Computed values

| Crystal | Space group | System | Functional | Remark | Result |
|---|---|---|---|---|---|
| cubic NiP$_2$ | Pa$\bar{3}$, cubic | after r2SCAN structural relaxation | PBEsol + Boltzmann transport with a constant relaxation time | the same calculation in r2SCAN missed its lab check on Hall coefficients for a constant mean free path; it has a gap, or nearly one, in some functional, so may be no metal | weak-field ordinary Hall coefficient at 295 K 139 ×10⁻¹⁰ m³/C |
| Sr$_2$Au$_6$Zn$_3$ | R$\bar{3}$c, rhombohedral | after r2SCAN structural relaxation | r²SCAN + Boltzmann transport with a constant mean free path | this method missed its lab check; the mean Hall coefficient's sign depends on the scattering that is assumed; the bands' parts of the mean Hall coefficient nearly cancel, so unequal scattering could change even its sign | ordinary Hall coefficient for B ∥ a and ω$_{cτ}$ ≪ 1 at 295 K (R$_H$ < 0 for electrons) -2.48 ×10⁻¹⁰ m³/C; ordinary Hall coefficient R$_0$ in the low-field limit (T = 295 K, H ∥ c, negative for electrons) 3.62 ×10⁻¹⁰ m³/C; ordinary ⟨R$_H$⟩ (295 K, B → 0, orientation average) -0.447 ×10⁻¹⁰ m³/C |
| Zr$_2$Zn | I4/mmm, tetragonal | after r2SCAN structural relaxation | HSE06 + Boltzmann transport with a constant mean free path | the same calculation in r2SCAN missed its lab check; the lattice has imaginary phonons at 295 K in one or more functionals | ordinary Hall coefficient for B ∥ a and ω$_{cτ}$ ≪ 1 at 295 K (R$_H$ < 0 for electrons) -4.66 ×10⁻¹⁰ m³/C; ordinary Hall coefficient R$_0$ in the low-field limit (T = 295 K, H ∥ c, negative for electrons) -2.27 ×10⁻¹⁰ m³/C; ordinary ⟨R$_H$⟩ (295 K, B → 0, orientation average) -3.87 ×10⁻¹⁰ m³/C |
| KHg | P$\bar{1}$, triclinic | r2SCAN-relaxed structure, a < b < c | HSE06 + Boltzmann transport with a constant relaxation time | the same calculation in r2SCAN missed its lab check on Hall coefficients for a constant mean free path; a component's sign depends on the scattering that is assumed; so anisotropic that a polycrystal's value can lie far from the mean | ordinary ⟨R$_H$⟩ (295 K, B → 0, orientation average) -10.1 ×10⁻¹⁰ m³/C |
| LaNiPO | P4/nmm, tetragonal | after r2SCAN structural relaxation | PBEsol + Boltzmann transport with a constant mean free path | the same calculation in r2SCAN missed its lab check; a component's sign depends on the scattering that is assumed; so anisotropic that a polycrystal's value can lie far from the mean; numerically unsure, as it hardly conducts in one direction | ordinary Hall coefficient for B ∥ a and ω$_{cτ}$ ≪ 1 at 295 K (R$_H$ < 0 for electrons) 0.129 ×10⁻¹⁰ m³/C; ordinary Hall coefficient R$_0$ in the low-field limit (T = 295 K, H ∥ c, negative for electrons) -0.906 ×10⁻¹⁰ m³/C; ordinary ⟨R$_H$⟩ (295 K, B → 0, orientation average) -0.216 ×10⁻¹⁰ m³/C |
| LiCa$_2$Ge$_3$ | Pnnm, orthorhombic | crystal structure from r2SCAN, cell edges c, a, b in order of increasing length | HSE06 + Boltzmann transport with a constant mean free path | the same calculation in r2SCAN missed its lab check; so anisotropic that a polycrystal's value can lie far from the mean; numerically unsure, as it hardly conducts in one direction | ordinary Hall coefficient for B ∥ a and ω$_{cτ}$ ≪ 1 at 295 K (R$_H$ < 0 for electrons) 0.871 ×10⁻¹⁰ m³/C; ordinary Hall coefficient for B ∥ b and ω$_{cτ}$ ≪ 1 at 295 K (R$_H$ < 0 for electrons) 13.9 ×10⁻¹⁰ m³/C; ordinary Hall coefficient R$_0$ in the low-field limit (T = 295 K, H ∥ c, negative for electrons) 13.2 ×10⁻¹⁰ m³/C; ordinary ⟨R$_H$⟩ (295 K, B → 0, orientation average) 9.31 ×10⁻¹⁰ m³/C |
| TaRhSi | Pnma | r2SCAN structure, axes b < a < c | HSE06 + Boltzmann transport with a constant relaxation time | the same calculation in r2SCAN missed its lab check on Hall coefficients for a constant mean free path; the mean Hall coefficient's sign depends on the scattering that is assumed | ordinary Hall coefficient for B ∥ a and ω$_{cτ}$ ≪ 1 at 295 K (R$_H$ < 0 for electrons) -13.3 ×10⁻¹⁰ m³/C; ordinary Hall coefficient for B ∥ b and ω$_{cτ}$ ≪ 1 at 295 K (R$_H$ < 0 for electrons) 1.74 ×10⁻¹⁰ m³/C; ordinary Hall coefficient R$_0$ in the low-field limit (T = 295 K, H ∥ c, negative for electrons) -32.3 ×10⁻¹⁰ m³/C; ordinary ⟨R$_H$⟩ (295 K, B → 0, orientation average) -14.6 ×10⁻¹⁰ m³/C |
| NiRhP | P$\bar{6}$2m, hexagonal | after r2SCAN structural relaxation | r²SCAN+SOC + Boltzmann transport with a constant relaxation time | the same calculation in r2SCAN missed its lab check on Hall coefficients for a constant mean free path; the mean Hall coefficient's sign depends on the scattering that is assumed | ordinary Hall coefficient for B ∥ a and ω$_{cτ}$ ≪ 1 at 295 K (R$_H$ < 0 for electrons) 1.45 ×10⁻¹⁰ m³/C; ordinary Hall coefficient R$_0$ in the low-field limit (T = 295 K, H ∥ c, negative for electrons) -2.72 ×10⁻¹⁰ m³/C; ordinary ⟨R$_H$⟩ (295 K, B → 0, orientation average) 0.059 ×10⁻¹⁰ m³/C |
| Pt$_5$TlAs | P4/mmm, tetragonal | after r2SCAN structural relaxation | HSE06 + Boltzmann transport with a constant relaxation time | the same calculation in r2SCAN missed its lab check on Hall coefficients for a constant mean free path; a component's sign depends on the scattering that is assumed | ordinary Hall coefficient for B ∥ a and ω$_{cτ}$ ≪ 1 at 295 K (R$_H$ < 0 for electrons) 8.53 ×10⁻¹⁰ m³/C; ordinary Hall coefficient R$_0$ in the low-field limit (T = 295 K, H ∥ c, negative for electrons) 2.68 ×10⁻¹⁰ m³/C; ordinary ⟨R$_H$⟩ (295 K, B → 0, orientation average) 6.58 ×10⁻¹⁰ m³/C |
| tetragonal Nb$_5$Ge$_3$ | - | after r2SCAN structural relaxation | LAK + Boltzmann transport with a constant mean free path | the same calculation in r2SCAN missed its lab check | ordinary Hall coefficient for B ∥ a and ω$_{cτ}$ ≪ 1 at 295 K (R$_H$ < 0 for electrons) -4.01 ×10⁻¹⁰ m³/C; ordinary Hall coefficient R$_0$ in the low-field limit (T = 295 K, H ∥ c, negative for electrons) -1.04 ×10⁻¹⁰ m³/C; ordinary ⟨R$_H$⟩ (295 K, B → 0, orientation average) -3.02 ×10⁻¹⁰ m³/C |
| MgIn$_3$ | Pm$\bar{3}$m, cubic | after r2SCAN structural relaxation | LAK + Boltzmann transport with a constant relaxation time | the same calculation in r2SCAN missed its lab check on Hall coefficients for a constant mean free path; the mean Hall coefficient's sign depends on the scattering that is assumed | weak-field ordinary Hall coefficient at 295 K -0.046 ×10⁻¹⁰ m³/C |
| ε-HfH$_2$ | I4/mmm, tetragonal | after r2SCAN structural relaxation | PBEsol + Boltzmann transport with a constant relaxation time | the same calculation in r2SCAN missed its lab check on Hall coefficients for a constant mean free path | ordinary Hall coefficient for B ∥ a and ω$_{cτ}$ ≪ 1 at 295 K (R$_H$ < 0 for electrons) -5.08 ×10⁻¹⁰ m³/C; ordinary Hall coefficient R$_0$ in the low-field limit (T = 295 K, H ∥ c, negative for electrons) -11.0 ×10⁻¹⁰ m³/C; ordinary ⟨R$_H$⟩ (295 K, B → 0, orientation average) -7.04 ×10⁻¹⁰ m³/C |